DFT results

[r²SCAN+rVV10] NiGa15Si8Te8 in C2: calculated density = 4.89 g/cc, energy relative to the most stable decomposition products = 102 meV/atom, energy of cohesion = 3.55 eV/atom, DOS at EF = 0.16 per eV per atom
[r²SCAN+rVV10] Ca3Sn2O7 in Cmc21: calculated density = 5.03 g/cc, energy relative to the most stable decomposition products = 27 meV/atom, energy of cohesion = 5.48 eV/atom
[r²SCAN] Pd4Ge in Cmmm, orthorhombic: calculated density = 10.47 g/cc, energy relative to the most stable decomposition products = 29 meV/atom, energy of cohesion = 4.39 eV/atom, DOS at EF = 0.38 per eV per atom
[r²SCAN+rVV10] HgCd2Te2S in Imm2, orthorhombic: calculated density = 6.31 g/cc, energy of cohesion = 2.33 eV/atom
[optB86b-vdW] ordered Ta0.6Nb0.4 in I4/mmm, tetragonal: calculated density = 13.57 g/cc, energy relative to the most stable decomposition products = 4 meV/atom, DOS at EF = 1.38 per eV per atom
[r²SCAN] NiIr3Si2 in P21/m: calculated density = 14.93 g/cc, energy relative to the most stable decomposition products = 71 meV/atom, energy of cohesion = 6.38 eV/atom, DOS at EF = 0.52 per eV per atom
[r²SCAN] WMoB in Fmmm, orthorhombic: calculated density = 13.18 g/cc, energy relative to the most stable decomposition products = 49 meV/atom, energy of cohesion = 6.90 eV/atom, DOS at EF = 0.61 per eV per atom
[r²SCAN] Ba7In3O2 in I4/mmm, tetragonal: calculated density = 5.11 g/cc, energy relative to the most stable decomposition products = 59 meV/atom, energy of cohesion = 3.47 eV/atom, DOS at EF = 0.50 per eV per atom
[r²SCAN] Zr12Cu12O4S in F-43m, cubic, no spin: calculated density = 7.58 g/cc, energy of cohesion = 5.38 eV/atom, DOS at EF = 0.815 per eV per atom
[r²SCAN] Sr2PdO3 in Immm: calculated density = 6.05 g/cc, energy relative to the most stable decomposition products = -39 meV/atom, energy of cohesion = 4.97 eV/atom; vs lab value: density = 6.06 g/cm³ (X-ray density, X-ray powder diffraction)
[r²SCAN] Hf3TaN4 in Pm-3m: calculated density = 14.15 g/cc, energy relative to the most stable decomposition products = 130 meV/atom, energy of cohesion = 7.42 eV/atom, DOS at EF = 0.33 per eV per atom
[GGA-PBEsol] LaPd2Ga in Pnma: calculated density = 9.11 g/cc, energy relative to the most stable decomposition products = -23 meV/atom, DOS at EF = 0.45 per eV per atom
[r²SCAN+U] Ba3Cr4(AsP3O12)(PO4)5 in P1, triclinic: calculated density = 3.82 g/cc, energy relative to the most stable decomposition products = 69 meV/atom
[r²SCAN] La2SiN3 in Cmce, orthorhombic: calculated density = 6.44 g/cc, energy relative to the most stable decomposition products = 35 meV/atom, energy of cohesion = 5.99 eV/atom, DOS at EF = 0.31 per eV per atom
[r²SCAN] ordered Hf0.5Zr0.5O2 in P21/c, monoclinic: calculated density = 7.27 g/cc, energy relative to the most stable decomposition products = 54 meV/atom, energy of cohesion = 7.63 eV/atom
[r²SCAN] Zr8Pd3Ag in P4/mmm: calculated density = 7.87 g/cc, energy relative to the most stable decomposition products = 0 meV/atom, energy of cohesion = 5.45 eV/atom, DOS at EF = 0.56 per eV per atom
[GGA-PBEsol] Zr4N3 in C2/m: calculated density = 7.13 g/cc, energy relative to the most stable decomposition products = -3 meV/atom, DOS at EF = 0.36 per eV per atom
[r²SCAN+rVV10] In32CAs28P4 in P2, no spin: calculated density = 5.47 g/cc, energy of cohesion = 3.24 eV/atom, DOS at EF = 0.012 per eV per atom
[r²SCAN] Ca2NiIn8 in P4/mmm, tetragonal: calculated density = 6.78 g/cc, energy relative to the most stable decomposition products = 23 meV/atom, energy of cohesion = 2.90 eV/atom, DOS at EF = 0.41 per eV per atom
[r²SCAN+rVV10] Ag16In15OsTe24Se8 in P1, triclinic: calculated density = 6.03 g/cc, energy relative to the most stable decomposition products = 50 meV/atom, energy of cohesion = 3.13 eV/atom
[r²SCAN+rVV10] Hf2BBi in P63/mmc, hexagonal: calculated density = 12.61 g/cc, energy relative to the most stable decomposition products = -14 meV/atom, energy of cohesion = 6.14 eV/atom, DOS at EF = 0.47 per eV per atom
[r²SCAN] Zr2S in P63/mmc: calculated density = 5.81 g/cc, energy relative to the most stable decomposition products = 21 meV/atom, energy of cohesion = 6.01 eV/atom, DOS at EF = 0.36 per eV per atom
[r²SCAN] Y3Pd2Ge3 in Cmcm, orthorhombic: calculated density = 7.08 g/cc, energy relative to the most stable decomposition products = 2 meV/atom, energy of cohesion = 5.06 eV/atom, DOS at EF = 0.27 per eV per atom
[r²SCAN] hexagonal elpasolite Cs2NaAlF6 in R-3m, rhombohedral: calculated density = 4.37 g/cc, energy relative to the most stable decomposition products = -28 meV/atom, energy of cohesion = 4.57 eV/atom